Simulation summary

formula	case	theory	remark	result
Si₂H₆ over Ru(0001) partly covered by a (2×2) O adlayer of one-quarter monolayer in hcp threefold hollows	coverage 0.99 per nm², reacted: split into 2 × SiH2 (on O and Ru) and 2 × H (on Ru), 2 Si-H and 1 Si-Si bonds opened	r²SCAN+rVV10	some Bader basins are ill defined	net Bader charge on the adsorbate's original atoms 1.81 e
ClF₃/TiN(100), clean surface	coverage 0.86 per nm², reacted: split into Cl (on Ti) and 3 × F (on Ti), 3 Cl-F bonds opened	r²SCAN+rVV10	-	net Bader charge on the adsorbate's original atoms -2.60 e; work function change on adsorption 2.19 eV
trimethylindium (TMIn) adsorbed on a bare Ir(111) slab	coverage 0.98 per nm², reacted: split into InCH3 (on Ir) and 2 × CH3 (on Ir), 2 In-C bonds opened	r²SCAN+rVV10	-	net Bader charge on the adsorbate's original atoms 0.38 e; work function change on adsorption -0.98 eV